Simulation summary

With r2SCAN meta-GGA, we obtain for Ti2ZnN (space group P63/mmc) a density of 5.59 g/cm3, an energy relative to competing phases of 39 meV/atom, an atomization energy per atom of 5.05 eV atom⁻¹ and a DOS at the Fermi level of 0.47 per eV per atom.

With r2SCAN+rVV10, we obtain for tetragonal ClF (space group I4mm, tetragonal) a volume of 23.1 Å3/atom.